Computed values

[PBEsol] CoNi2Cu (C2/m), -2% biaxial strain in the (001) plane: longest distance from Ni to its first shell of neighbours = 2.534 Å, strain normal to the (001) plane = 2.045 %
[r2SCAN] delta-Ni₃Nb, +1.2% biaxial strain in the (010) plane: longest distance from Ni to its first shell of neighbours = 2.706 Å, strain normal to the (010) plane = -0.877 %
[PBEsol] monoclinic RuNi₂Cu₂ intermetallic (C2/m, #12), +1.5% biaxial strain in the (100) plane: longest distance from Ni to its first shell of neighbours = 2.641 Å, strain normal to the (100) plane = -1.880 %
[PBEsol] monoclinic palladium nickel germanide PdNi₃Ge₄ (Pm, #6), -0.8% biaxial strain in the (010) plane: longest distance from Ni to its first shell of neighbours = 2.837 Å, strain normal to the (010) plane = 1.140 %